crystal; space group; system; theory; remark; result; measured
ZrNbVW; F4̄3m; -; r²SCAN; -; "density ρ 10.17 g cm⁻³; average distance from each atom to its closest neighbor 2.811 Å; a 6.491 Å; mean bond length between the Zr site and its 8 nearest neighbours 2.811 Å"; -
c-boron arsenide; -; ε_[110] = -0.8%, uniaxial; r²SCAN; -; "density ρ 5.224 g cm⁻³; average distance from each atom to its closest neighbor 2.065 Å; d_min(As–first shell) 2.065 Å; d_max from As to its first coordination shell 2.072 Å; mean strain normal to the load axis 0.099 %"; unstrained BAs (zincblende, F-43m): density 5.22 g/cm³ (300 K)
Ba₃Sb₂S₄Te₂; R3̄m; -; r²SCAN+rVV10; -; "density ρ 4.991 g cm⁻³; average distance from each atom to its closest neighbor 3.072 Å; a 4.364 Å; unit-cell parameter c 62.86 Å; mean bond length between the Ba site and its 6 nearest neighbours 3.147 Å"; -
SiSn; Pmm2; -; r²SCAN; -; "density ρ 4.498 g cm⁻³; average distance from each atom to its closest neighbor 2.508 Å; a 4.257 Å; lattice parameter b 8.454 Å; unit-cell parameter c 6.024 Å; mean bond length between the Sn site and its 4 nearest neighbours 2.655 Å"; -
SrLa₂ZnO₅; I4/mcm; -; r²SCAN; -; "density ρ 6.361 g cm⁻³; average distance from each atom to its closest neighbor 2.190 Å; a 6.840 Å; unit-cell parameter c 11.40 Å; mean Sr–neighbor distance (10 nearest neighbors) 2.897 Å"; -
Rb₂Ca₂H₄ClF; I4/mmm; -; r²SCAN; -; "density ρ 2.533 g cm⁻³; average distance from each atom to its closest neighbor 2.495 Å; a 6.407 Å; unit-cell parameter c 9.888 Å; mean bond length between the Ca site and its 5 nearest neighbours 2.271 Å"; -
Hf₃TiCN₃; Pm3̄m; -; r²SCAN; -; "density ρ 11.66 g cm⁻³; average distance from each atom to its closest neighbor 2.247 Å; a 4.493 Å; mean bond length between the Ti site and its 6 nearest neighbours 2.247 Å"; -
NaLiCdTiO₄; I4̄; -; r²SCAN; -; "density ρ 3.962 g cm⁻³; average distance from each atom to its closest neighbor 1.951 Å; a 5.009 Å; unit-cell parameter c 8.494 Å; mean Na–neighbor distance (4 nearest neighbors) 2.297 Å; mean Li–neighbor distance (4 nearest neighbors) 2.002 Å"; -
YInS₃; Cmc2₁; -; r²SCAN+D3(BJ); -; "density ρ 3.864 g cm⁻³; average distance from each atom to its closest neighbor 2.506 Å; a 4.030 Å; lattice parameter b 19.61 Å; unit-cell parameter c 6.524 Å; mean bond length between the Y site and its 6 nearest neighbours 2.741 Å"; -
Sr2LaRuO6; P-1; -; r²SCAN; not the ground state; "density ρ 5.758 g cm⁻³; average distance from each atom to its closest neighbor 2.116 Å; a 5.800 Å; lattice parameter b 5.875 Å; unit-cell parameter c 5.990 Å; mean bond length between the Sr site and its 12 nearest neighbours 2.995 Å"; -
Zn3Sc2Os; P4/mmm; -; r²SCAN; -; "density ρ 7.979 g cm⁻³; average distance from each atom to its closest neighbor 2.728 Å; a 3.270 Å; unit-cell parameter c 9.270 Å; mean bond length between the Zn site and its 12 nearest neighbours 2.892 Å"; -
In₃GaAlAs₂Sb₃; Cm; -; r²SCAN; -; "density ρ 5.322 g cm⁻³; average distance from each atom to its closest neighbor 2.611 Å; a 14.58 Å; lattice parameter b 4.384 Å; unit-cell parameter c 10.74 Å; lattice angle β of the conventional cell 119.6 deg"; -
PbB₂ZrS₆; R3̄; -; r²SCAN; -; "density ρ 3.833 g cm⁻³; average distance from each atom to its closest neighbor 2.006 Å; a 6.182 Å; unit-cell parameter c 20.12 Å; mean nearest-neighbour distance of S 1.816 Å"; -
In₂GaB₆; R3̄m; -; r²SCAN; -; "density ρ 6.119 g cm⁻³; average distance from each atom to its closest neighbor 2.076 Å; a 5.401 Å; unit-cell parameter c 11.74 Å; mean bond length between the In site and its 12 nearest neighbours 2.660 Å"; -
Ba₂SrTl₃S₃Cl₃; Cm; -; r²SCAN+rVV10; -; "density ρ 5.059 g cm⁻³; average distance from each atom to its closest neighbor 2.992 Å; a 7.632 Å; lattice parameter b 13.21 Å; unit-cell parameter c 8.084 Å; lattice angle β of the conventional cell 108.4 deg"; -
Ti5Nb; Cmmm; -; PBEsol; -; "density ρ 5.502 g cm⁻³; average distance from each atom to its closest neighbor 2.732 Å; a 4.563 Å; lattice parameter b 13.59 Å; unit-cell parameter c 3.235 Å; mean bond length between the Nb site and its 8 nearest neighbours 2.729 Å"; -
P3S3O2; I4/mmm; -; r²SCAN+D3(BJ); -; "density ρ 3.254 g cm⁻³; average distance from each atom to its closest neighbor 2.092 Å; a 3.428 Å; unit-cell parameter c 38.41 Å; average distance from the P site to its first coordination shell 2.160 Å"; -
NiCu₂Pt; P4/mmm; -; r²SCAN; -; "density ρ 12.88 g cm⁻³; average distance from each atom to its closest neighbor 2.576 Å; a 3.643 Å; unit-cell parameter c 3.699 Å; mean bond length between the Pt site and its 12 nearest neighbours 2.589 Å"; -
MgZrSb; P4/nmm; -; r²SCAN; -; "density ρ 5.644 g cm⁻³; average distance from each atom to its closest neighbor 2.935 Å; a 4.339 Å; unit-cell parameter c 7.417 Å; mean bond length between the Zr site and its 12 nearest neighbours 3.116 Å"; -
zinc-blende magnesium selenide; -; (110) plane strained biaxially by +1%; r²SCAN; -; "density ρ 3.238 g cm⁻³; average distance from each atom to its closest neighbor 2.577 Å; d_min(Se–first shell) 2.577 Å; d_max from Se to its first coordination shell 2.586 Å; out-of-plane strain normal to (110) -0.850 %"; unstrained MgSe (phase not stated): density 4.21 g/cm³
Y₅Si; C2/m; -; PBEsol; -; "density ρ 4.510 g cm⁻³; average distance from each atom to its closest neighbor 3.159 Å; a 6.384 Å; lattice parameter b 3.544 Å; unit-cell parameter c 15.54 Å; lattice angle β of the conventional cell 98.24 deg"; -
Ta2Mn; P21/m; -; r²SCAN; -; "density ρ 14.80 g cm⁻³; average distance from each atom to its closest neighbor 2.529 Å; a 2.834 Å; lattice parameter b 4.378 Å; unit-cell parameter c 7.541 Å; lattice angle β of the conventional cell 90.93 deg"; -
GeF3; Fm-3m; -; r²SCAN; -; "density ρ 3.298 g cm⁻³; average distance from each atom to its closest neighbor 1.857 Å; a 8.053 Å; mean bond length between the Ge site and its 6 nearest neighbours 2.013 Å"; -
Cd₂STe; R3m; -; r²SCAN; -; "density ρ 5.306 g cm⁻³; average distance from each atom to its closest neighbor 2.621 Å; a 4.391 Å; unit-cell parameter c 21.61 Å; mean bond length between the Cd site and its 4 nearest neighbours 2.699 Å"; -
AlSe; Pnnm; -; r²SCAN; -; "density ρ 3.298 g cm⁻³; average distance from each atom to its closest neighbor 2.432 Å; a 5.907 Å; lattice parameter b 9.450 Å; unit-cell parameter c 3.823 Å; mean bond length between the Al site and its 4 nearest neighbours 2.475 Å"; -
Cu2CdHfSe2Te2; Fmm2; -; HSE06; -; "density ρ 6.253 g cm⁻³; average distance from each atom to its closest neighbor 2.549 Å; a 8.591 Å; lattice parameter b 8.613 Å; unit-cell parameter c 11.93 Å; mean bond length between the Cu site and its 4 nearest neighbours 2.550 Å"; -
LiLuNiSn; F-43m; -2% biaxial strain in the (001) plane; HSE06; -; "density ρ 9.177 g cm⁻³; average distance from each atom to its closest neighbor 2.765 Å; d_min(Sn–first shell) 2.765 Å; d_max from Sn to its first coordination shell 2.765 Å; out-of-plane strain normal to (001) 1.489 %"; -
rock-salt cadmium sulphide; -; ε_[110] = +0.5%, uniaxial; r²SCAN; -; "density ρ 5.885 g cm⁻³; average distance from each atom to its closest neighbor 2.726 Å; d_min(S–first shell) 2.726 Å; d_max from S to its first coordination shell 2.734 Å; mean strain normal to the load axis -0.150 %"; unstrained CdS (wurtzite, zincblende): density 4.82 g/cm³ (300 K)
Pb₆Se₃TeS₂; C2/m; -; HSE06; -; "density ρ 7.893 g cm⁻³; average distance from each atom to its closest neighbor 3.017 Å; a 13.76 Å; lattice parameter b 6.189 Å; unit-cell parameter c 8.704 Å; lattice angle β of the conventional cell 108.4 deg"; -
manganese aluminum (MnAl); Pm3̄m; (110) plane strained biaxially by -0.8%; r²SCAN; -; "density ρ 4.925 g cm⁻³; average distance from each atom to its closest neighbor 2.609 Å; d_min(Al–first shell) 2.609 Å; d_max from Al to its first coordination shell 2.627 Å; out-of-plane strain normal to (110) 0.244 %"; unstrained MnAl (τ (L1_0), P4/mmm): density 5.2 g/cm³
RhZn₂Ga; P4/mmm; -; r²SCAN; -; "density ρ 9.178 g cm⁻³; average distance from each atom to its closest neighbor 2.655 Å; a 3.755 Å; unit-cell parameter c 3.893 Å; mean bond length between the Zn site and its 12 nearest neighbours 2.688 Å"; -
BaAg₃Si; R3m; -; r²SCAN; -; "density ρ 6.806 g cm⁻³; average distance from each atom to its closest neighbor 2.692 Å; a 6.899 Å; unit-cell parameter c 8.685 Å; mean bond length between the Ag site and its 4 nearest neighbours 2.696 Å"; -